Computed values

Q: What does GGA-PBEsol give for a neutral missing ruthenium atom in cubic Nb<sub>6</sub>RuAu (space group Pm-3, #200) (32-atom host supercell, chemical potentials taken from the elemental phases)?
A: The energy of formation is 4.45 eV.

Q: What does SCAN+rVV10 give for a neutral missing nitrogen atom in rhombohedral Ta<sub>5</sub>NbN<sub>3</sub> (space group R3, #146) (36-atom host supercell, chemical potentials taken from the elemental phases) (remark: doubtful: it includes the strain energy of another functional's geometry)?
A: The energy of formation is 2.52 eV.

Q: What does mBEEF give for a neutral missing tantalum atom (17-fold site) in orthorhombic Ta<sub>3</sub>GeN (space group Cmcm, #63) (30-atom host supercell, chemical potentials taken from the elemental phases) (remark: doubtful: it includes the strain energy of another functional's geometry)?
A: The energy of formation is 1.71 eV.

Task: estimate the HSE result for a neutral missing platinum atom (site 4 of 5) in tetragonal RuPt<sub>12</sub>Pd<sub>3</sub> (space group P4/mmm, #123) (32-atom host supercell, chemical potentials taken from the elemental phases) (remark: doubtful: it includes the strain energy of another functional's geometry).
Answer: energy of formation 1.14 eV

Q: What does HSE give for a neutral Nb-on-Ta antisite in TaNbRu5Co (space group P4/mmm) (32-atom cell, from the pure elements) (remark: doubtful: it includes the strain energy of another functional's geometry)?
A: The energy of formation is 0.27 eV.

Task: estimate the MACE-MPA-0 (machine-learned potential) result for neutral hydrogen in an interstitial position in monoclinic Sr<sub>2</sub>Pd<sub>6</sub>BSi (space group C2/m, #12) (30-atom host supercell, chemical potentials taken from the elemental phases).
Answer: energy of formation 0.02 eV

Task: estimate the SevenNet-0 (machine-learned potential) result for a neutral missing lanthanum atom in monoclinic SrLaAgSe<sub>3</sub> (space group C2/m, #12) (36-atom host supercell, chemical potentials taken from the elemental phases).
Answer: energy of formation 6.25 eV

Q: What does r²SCAN give for a neutral missing sulfur atom (site 2 of 3) in a sheet of ZrReS<sub>4</sub> (36-atom host supercell, chemical potentials taken from the elemental phases)?
A: The energy of formation is 2.84 eV.

Q: What does r²SCAN+D3(BJ) give for a neutral S vacancy (site 2 of 4) in SnPt2S4Se2 (space group P3m1) (36-atom cell, from the pure elements)?
A: The energy of formation is 2.24 eV.

Task: estimate the PET-OMat-S (machine-learned potential) result for a neutral missing scandium atom (site 1 of 3) in orthorhombic Sc<sub>5</sub>GaN<sub>6</sub> (space group Pmmm, #47) (48-atom host supercell, chemical potentials taken from the elemental phases).
Answer: energy of formation 8.55 eV

Task: estimate the HSE result for neutral tungsten on the tellurium site (site 1 of 4) in monoclinic WMo<sub>3</sub>S<sub>4</sub>Te<sub>4</sub> (space group Cm, #8) (24-atom host supercell, chemical potentials taken from the elemental phases) (remark: doubtful: it includes the strain energy of another functional's geometry).
Answer: energy of formation 4.95 eV

Q: What does MACE-MPA-0 (machine-learned potential) give for a neutral missing bromine atom in tetragonal Tl<sub>2</sub>PdBr<sub>4</sub> (space group P4/mmm, #123) (28-atom host supercell, chemical potentials taken from the elemental phases)?
A: The energy of formation is 1.89 eV.